Computed values

low-density a-InGaZnO4 (ρ = 4.75 g/cm³), In atom (bonded to 5 O at 2.07 to 2.22 Å), quenched sample no. 4, free of defects; LAK on r2SCAN geometries (remark: such values missed their lab check, which had only other elements; a learned potential made the glass); C_Q (e²qQ/h) of ¹¹⁵In: 208 MHz